DFT results

According to RPBE on rescaled r2SCAN geometries, O at a vacancy trap on the N sublattice of tetragonal Ti₂CN in I4₁/amd, #141 (remark: not checked against measurements; the lowest interstitial has a host atom off its site, which may take a high barrier to reach; in the undisturbed crystal it would dissolve less, bind to vacancies much more strongly and perhaps move faster) has a log10 of the vacancies per host atom needed to trap half of the O (100 °C) of -65.1, a log10 of the vacancies per host atom needed to trap half of the O (400 °C) of -36.0 and a log10 of the vacancies per host atom needed to trap half of the O (800 °C) of -22.5. At the r2SCAN level, O trapped at a vacancy of Si in MoSi2 in I4/mmm (remark: not checked against measurements) shows a log10 of the vacancies per host atom needed to trap half of the O (100 °C) of -29.2, a log10 of the vacancies per host atom needed to trap half of the O (400 °C) of -16.5 and a log10 of the vacancies per host atom needed to trap half of the O (800 °C) of -10.7. At the PBEsol on rescaled r2SCAN geometries level, O trapped at a vacancy of N in Nb2N in P-31m (the lowest of the inequivalent N sites) (remark: not checked against measurements; includes the vacancy's move to another kind of site) shows a log10 of the vacancies per host atom needed to trap half of the O (100 °C) of -24.0, a log10 of the vacancies per host atom needed to trap half of the O (400 °C) of -13.5 and a log10 of the vacancies per host atom needed to trap half of the O (800 °C) of -8.6. According to r2SCAN+rVV10 on rescaled r2SCAN geometries, O at a vacancy trap on the Nb sublattice of hexagonal niobium diboride in P6/mmm, #191 (remark: not checked against measurements; the real crystal is probably full of vacancies, unlike this ideal one) has a log10 of the vacancies per host atom needed to trap half of the O (100 °C) of -18.4, a log10 of the vacancies per host atom needed to trap half of the O (400 °C) of -10.6 and a log10 of the vacancies per host atom needed to trap half of the O (800 °C) of -7.0. At the r2SCAN+rVV10 on rescaled r2SCAN geometries level, O trapped at a vacancy of Zr in ZrC in Fm-3m (remark: not checked against measurements; the lone vacancy reconstructs, with host C displaced off the lattice sites) shows a log10 of the vacancies per host atom needed to trap half of the O (100 °C) of -60.6, a log10 of the vacancies per host atom needed to trap half of the O (400 °C) of -33.2 and a log10 of the vacancies per host atom needed to trap half of the O (800 °C) of -20.5.